Calculated properties

harmonic transition-state theory on r2SCAN+rVV10//rev-vdW-DF2 predicts that RuOF4* → RuF4* + O* on Ru(0001) already carrying 13.8 × 10¹⁴ Al adatoms/cm² (slab area 1.02 × 10⁻¹⁴ cm² per cell) (remark: the same calculation in rev-vdW-DF2 missed its lab check on clean surfaces' barriers; no saddle, as the path falls straight to the products; may be too fast, as any rise to the separated fragments isn't counted; further bonds break past the saddle) has a log10 γ at 300 °C, γ = reaction probability per gas-surface collision of 0.0.